compound & space group & system & method & remark & surface energy [J/m²] \\
\hline
tetragonal CuAl$_{4}$(1 1 0) surface & I4/mmm & 4.0 Å film & EAM (force field) & - & 1.15 \\
orthorhombic AuAg(1 1 0) surface & Pmma & 12.2 Å film & r²SCAN+SOC & - & 1.12 \\
tetragonal Sc$_{4}$Zn(1 0 1) surface & I4/mmm & 6.4 Å film & PET-OMat-S (machine-learned potential) & - & 1.15 \\
rhombohedral chromium aluminum carbide(11-20) surface & R-3m & 7.0 Å film & HSE06 & doubtful: it includes the strain energy of another functional's geometry & 1.56 \\
tetragonal Mg$_{3}$La$_{4}$Y(1 1 0) surface & P4/mmm & 10.9 Å film & PBEsol & - & 0.89 \\
hexagonal Pd$_{3}$In(0001) surface & P6$_{3}$/mmc & 9.1 Å film & HSE06 & doubtful: it includes the strain energy of another functional's geometry & 1.25 \\
NbNiCuAl & F-43m & (110) surface, 10.6 Å film & r2SCAN & - & 1.95 \\
tetragonal RbNbAsO$_{5}$Cl(1 0 0) surface & P4/nmm & 6.7 Å film & PBEsol & - & 0.35 \\
La2RhAl4Ge2 & I4/mmm & (100) surface, 8.5 Å film & PET-OMAD-S (machine-learned potential) & - & 1.15 \\
Ag3SeF2 & Immm & (010) surface, 7.7 Å film & HSE03+SOC & doubtful: it includes the strain energy of another functional's geometry & 0.21 \\
hexagonal GdPdAl(10-10) surface & P-62m & 6.2 Å film & optPBE-vdW & doubtful: it includes the strain energy of another functional's geometry & 1.32 \\
cubic Ba$_{2}$ZnIn(1 1 0) surface & Fm-3m & 8.7 Å film & PBEsol & - & 0.50 \\
rhombohedral TiCoAl$_{2}$(11-20) surface & R-3m & 6.9 Å film & r²SCAN+rVV10 & doubtful: it includes the strain energy of another functional's geometry & 1.73 \\
tetragonal SrHN(1 1 0) surface & I4mm & 10.6 Å film & PBEsol & - & 0.24 \\
perovskite calcium iridate(0 0 1) surface & - & 10.5 Å film & LDA & doubtful: it includes the strain energy of another functional's geometry & 2.00 \\
monoclinic Ta$_{2}$VO$_{6}$(0 1 0) surface & C2/m & 7.4 Å film & HSE06 & - & 1.01 \\